Computed values

When a Mo atom occupying a Si lattice site in 4H-SiC (4H structure, k site of the Si sublattice, defect charge +2) is calculated with DFT (r2SCAN), the Mo self-force constant along the softest principal axis is 29.2 eV/Å², the on-site IFC of Mo (intermediate axis) is 35.3 eV/Å² and the largest eigenvalue of the on-site force-constant matrix of Mo is 35.3 eV/Å².
We ran DFT (r2SCAN) on Mo on Ga's site in alpha-Ga2O3 (R-3c) (charge +3) and found that its Mo self-force constant along the softest principal axis is 33.4 eV/Å², its on-site IFC of Mo (intermediate axis) is 41.9 eV/Å² and its largest eigenvalue of the on-site force-constant matrix of Mo is 41.9 eV/Å².
When a Mo atom occupying an Al lattice site in wurtzite AlN (q = +1, spin state 2S = 2) is calculated with hybrid DFT (HSE06), the Mo self-force constant along the softest principal axis is 15.9 eV/Å², the on-site IFC of Mo (intermediate axis) is 30.3 eV/Å² and the largest eigenvalue of the on-site force-constant matrix of Mo is 30.3 eV/Å².